Simulation summary

DFT-PBEsol predicts that a sheet of thallium iodide (under an in-plane biaxial strain of +1%) (remark: without LO-TO splitting) has a highest-frequency Γ mode without LO–TO splitting of 92 cm^-1. DFT-r2SCAN predicts that In₂BN₃ [P3m1] has an average electron effective mass of 0.10 m0. HSE06@PBE gives alpha-CsSnI3 [Pm-3m] a calculated band gap of 0.96 eV. DFT (LDA) predicts that Sn5C3Ge2 [R3m] has a volume per atom of 18.7 A^3/atom. GFN1-xTB (tight binding) predicts that TaWMo₂Se₈ [P6̄m2] (ε_biax = -1.5% in the (112̄0) plane, all other strains zero) has a mean density of states in a window of roughly ±0.4 eV centred on EF of 0.285 states/eV per atom. DFT-PBEsol predicts that VO2 [I4/mmm] (+1% uniaxial strain along [001]) has a strain averaged over the two transverse directions of -0.495 %. GFN1-xTB (tight binding) gives NbWMo₂S₈ [P6̄m2] (remark: doubtful: it relaxed to a cell whose proportions differ from the given one's by over 8%) a bulk modulus K of 56 GPa. DFT (LDA) predicts that ZrSnSe4 [P-4m2] (at 4 GPa) has a volume per atom of 22.8 A^3/atom.